First-principles data

compound; case; functional; remark; segregation energy from the same sort of site in bulk CuAl2 (negative if bound) at the most stable site [eV]
Ag substituting for Al at the Σ5 (310)[001] symmetric tilt grain boundary in θ-CuAl2; 1.1 solutes per nm² of boundary; PBEsol; "not checked against measurements; may include another fault beside the boundary"; -0.43